Simulation summary

We ran r2SCAN+rVV10 on a neutral Bi vacancy in BaMgBiH (space group P3m1) (32-atom cell, from the pure elements) and found that its defect formation energy is 3.26 eV. We ran r2SCAN on a neutral Ni monovacancy (next to 1 Cu and 11 Ni) in Ni8Cu (space group #139) (27-atom host supercell, Ni-rich regime) and found that its defect formation energy is 1.50 eV. When a neutral Zn monovacancy (site 2 of 4) in Zn7SSe6 (space group #44) (28-atom supercell, referenced to the pure elements) is calculated with HSE06 (remark: doubtful: it includes the strain energy of another functional's geometry), the defect formation energy is 4.48 eV. When a neutral Cs monovacancy (next to 1 H) in Cs4TeHI (space group #107) (35-atom supercell, referenced to the pure elements) is calculated with SevenNet-l3i5 (machine-learned potential), the defect formation energy is 1.69 eV. When a neutral Bi monovacancy in Sc2Zr2BiAs (space group #107) (30-atom supercell, referenced to the pure elements) is calculated with r2SCAN+SOC, the defect formation energy is 3.58 eV. We ran r2SCAN on neutral antisite Sn on the Ir sublattice in Sr3Ir4Sn4 (space group #121) (33-atom supercell, referenced to the pure elements) and found that its defect formation energy is 1.23 eV. We ran HSE06 on a neutral Hf monovacancy in Hf3PdNiAuAl3 (space group #143) (27-atom supercell, referenced to the pure elements) (remark: doubtful: it includes the strain energy of another functional's geometry) and found that its defect formation energy is 3.07 eV. When a neutral Ti monovacancy (6-fold site) in Ti7Co6 (space group #166) (52-atom host supercell, Co-rich regime) is calculated with BEEF-vdW (remark: doubtful: it includes the strain energy of another functional's geometry), the defect formation energy is 1.41 eV. We ran r2SCAN on the neutral Au self-interstitial in Au3Ag7In2 (space group #156) (48-atom supercell, referenced to the pure elements) (remark: doubtful: the cell, or its vacuum, may be too small for this result) and found that its defect formation energy is 1.22 eV. We ran rVV10 on the neutral H self-interstitial in YHBr2 (space group #160) (28-atom supercell, referenced to the pure elements) and found that its defect formation energy is 2.60 eV. When neutral antisite Hf on the Bi sublattice in Hf6GaBi2 (space group #189) (27-atom supercell, referenced to the pure elements) is calculated with r2SCAN+SOC (remark: doubtful: it includes the strain energy of another functional's geometry), the defect formation energy is 2.40 eV. We ran r2SCAN on a neutral La monovacancy in RbK2LaBr6 (space group #146) (40-atom supercell, referenced to the pure elements) and found that its defect formation energy is 11.88 eV. We ran HSE06 on a neutral Al interstitial in Sr3NiAl3Ge2 (space group P31m) (27-atom cell, from the pure elements) (remark: doubtful: it includes the strain energy of another functional's geometry) and found that its defect formation energy is 0.03 eV. We ran r2SCAN on a neutral Se monovacancy (next to 3 Ge) in ScGeSbSe4 (space group #160) (28-atom supercell, referenced to the pure elements) (remark: doubtful: it includes the strain energy of another functional's geometry) and found that its defect formation energy is 2.66 eV. We ran MACE-MPA-0 (machine-learned potential) on neutral H in an interstitial position in ordered YPt2Ge1.5Si0.5 (space group #115) (30-atom supercell, referenced to the pure elements) (remark: doubtful) and found that its defect formation energy is 0.37 eV. We ran r2SCAN on neutral antisite In on the Zn sublattice in ScInZnSe3 (space group #63) (36-atom supercell, referenced to the pure elements) and found that its defect formation energy is 1.70 eV.